Calculated properties

ordered W0.2Mo0.8 (Fmmm, no. 69), +2% biaxial strain in the (001) plane; EAM (force field); energy relative to the unstrained cell: 17.32 meV/atom; mean in-plane stress, positive in tension: 8.510 GPa
ordered Ge2.5Si0.5N4 (Pm, no. 6), +1% biaxial strain in the (100) plane; PET-OMAD-S (machine-learned potential); energy relative to the unstrained cell: 2.584 meV/atom; mean in-plane stress, positive in tension: 3.406 GPa
SnSi3O8 (P3), -3% biaxial strain in the (0001) plane; rigid-ion Morse (force field); energy relative to the unstrained cell: 12.08 meV/atom; mean in-plane stress, positive in tension: -2.815 GPa
TaWCo6 (P-6m2, no. 187), -1% uniaxial strain along [0001]; PET-OMat-S (machine-learned potential); energy relative to the unstrained cell: 1.418 meV/atom; uniaxial stress, positive in tension: -3.969 GPa
MgBrI (P3m1, no. 156), +1.6% uniaxial strain along [11-20], other dimensions held; PBE+D3(BJ); energy relative to the unstrained cell: 1.167 meV/atom; uniaxial stress, positive in tension: 0.827 GPa
Rb2PdAgF6 (I4/mmm), -1% uniaxial strain along [001]; PET-MAD-S 1.6 (machine-learned potential); energy relative to the unstrained cell: 0.439 meV/atom; uniaxial stress, positive in tension: -0.893 GPa
Mn2AuAl (Pmmm, no. 47), -0.75% biaxial strain in the (001) plane; PET-OMat-S (machine-learned potential); energy relative to the unstrained cell: 0.936 meV/atom; mean in-plane stress, positive in tension: -1.355 GPa
CoNi3GeSi3 (Pm, no. 6), +2.4% biaxial strain in the (001) plane, other dimensions held; MACE-MPA-0 (machine-learned potential); energy relative to the unstrained cell: 15.58 meV/atom; mean in-plane stress, positive in tension: 7.891 GPa
Bi2Te3 (R-3m, no. 166), -1.5% biaxial strain in the (0001) plane; GFN1-xTB (tight binding); energy relative to the unstrained cell: 1.838 meV/atom; mean in-plane stress, positive in tension: -0.651 GPa
Sr2ScTaO6 (C2/c, no. 15), +0.5% biaxial strain in the (001) plane; r2SCAN+D3(BJ); energy relative to the unstrained cell: 0.554 meV/atom; mean in-plane stress, positive in tension: 1.447 GPa
Ta5NbN6 (Cm, no. 8), -3% uniaxial strain along [010]; PET-OMat-S (machine-learned potential); energy relative to the unstrained cell: 19.18 meV/atom; uniaxial stress, positive in tension: -17.74 GPa
ZrSiO4 (Imm2, no. 44), +3.6% shear strain between [100] and [001]; rigid-ion Morse (force field); energy relative to the unstrained cell: 1.495 meV/atom; shear stress: 0.532 GPa
Li2Pt7Pd7 (C2, no. 5), +0.5% biaxial strain in the (001) plane; PET-OMat-S (machine-learned potential); energy relative to the unstrained cell: 0.675 meV/atom; mean in-plane stress, positive in tension: 1.426 GPa
Zn3SiO5 (P4/nmm), +0.5% biaxial strain in the (001) plane; PET-OMAD-S (machine-learned potential); energy relative to the unstrained cell: 0.323 meV/atom; mean in-plane stress, positive in tension: 0.976 GPa
rock-salt LiCl, +1% uniaxial strain along [111]; BLYP; energy relative to the unstrained cell: 0.237 meV/atom; uniaxial stress, positive in tension: 0.567 GPa
ordered Si0.5Ge0.3Sn0.2 (R3m, no. 160), +1.5% biaxial strain in the (0001) plane; GFN1-xTB (tight binding); energy relative to the unstrained cell: 4.337 meV/atom; mean in-plane stress, positive in tension: 1.947 GPa
V2CO (R-3m), +2% biaxial strain in the (0001) plane, other dimensions held; PBE (remark: doubtful: it includes the strain energy of another functional's geometry); energy relative to the unstrained cell: -4.222 meV/atom
SnSi2O6 (C222, no. 21), -0.8% biaxial strain in the (001) plane; MACE-MPA-0 (machine-learned potential); energy relative to the unstrained cell: 0.600 meV/atom; mean in-plane stress, positive in tension: -0.726 GPa
h-BN (P63/mmc), -3% biaxial strain in the (0001) plane; rev-vdW-DF2; energy relative to the unstrained cell: 59.23 meV/atom; mean in-plane stress, positive in tension: -37.80 GPa
In3Al2As2Sb3 (Imm2, no. 44), -2.25% biaxial strain in the (001) plane; PBE; energy relative to the unstrained cell: 7.099 meV/atom; mean in-plane stress, positive in tension: -1.673 GPa
ordered GaP0.5Sb0.5 (P-4m2, no. 115), +1% biaxial strain in the (001) plane; PBEsol; energy relative to the unstrained cell: 1.587 meV/atom; mean in-plane stress, positive in tension: 1.045 GPa
Al5GaN6 (P31m, no. 157), -1.5% uniaxial strain along [0001]; PET-OMat-S (machine-learned potential); energy relative to the unstrained cell: 2.635 meV/atom; uniaxial stress, positive in tension: -5.040 GPa
TiW (Pm-3m, no. 221), -1.2% uniaxial strain along [111]; SevenNet-0 (machine-learned potential); energy relative to the unstrained cell: 0.874 meV/atom; uniaxial stress, positive in tension: -1.492 GPa
Li2TaNbO6 (R3, no. 146), +1% biaxial strain in the (0001) plane; PBE; energy relative to the unstrained cell: 1.910 meV/atom; mean in-plane stress, positive in tension: 3.014 GPa
CoPdSi2 (P21, no. 4), +3% uniaxial strain along [010]; PET-OMat-S (machine-learned potential); energy relative to the unstrained cell: 3.834 meV/atom; uniaxial stress, positive in tension: 2.954 GPa
Ba3Ag2 (R-3, no. 148), +1% uniaxial strain along [11-20]; MACE-MPA-0 (machine-learned potential); energy relative to the unstrained cell: 0.201 meV/atom; uniaxial stress, positive in tension: 0.155 GPa
TiPt3Si4 (Pm, no. 6), -1.5% biaxial strain in the (001) plane; r2SCAN; energy relative to the unstrained cell: 5.628 meV/atom; mean in-plane stress, positive in tension: -3.989 GPa
Ga5AlN6 (Cm, no. 8), +3% biaxial strain in the (001) plane; PET-OMAD-S+D3(BJ) (machine-learned potential); energy relative to the unstrained cell: 20.37 meV/atom; mean in-plane stress, positive in tension: 9.506 GPa
ZrSnS4, freestanding sheet, +2.4% uniaxial strain in its plane, at right angles to a shortest lattice vector, other dimensions held; PET-MAD-S 1.6 (machine-learned potential); energy relative to the unstrained cell: 4.601 meV/atom; uniaxial stress, positive in tension: 1.503 N/m
Zn8S7Se (P3m1), +1.5% biaxial strain in the (0001) plane, other dimensions held; MACE-MPA-0 (machine-learned potential); energy relative to the unstrained cell: 4.584 meV/atom; mean in-plane stress, positive in tension: 2.281 GPa
HfSnO4 (P21/m, no. 11), +1% biaxial strain in the (010) plane, other dimensions held; PET-OMat-S (machine-learned potential); energy relative to the unstrained cell: 2.256 meV/atom; mean in-plane stress, positive in tension: 2.945 GPa
B1 NaBr, +0.75% biaxial strain in the (111) plane; PET-MAD-S 1.6 (machine-learned potential); energy relative to the unstrained cell: 0.365 meV/atom; mean in-plane stress, positive in tension: 0.296 GPa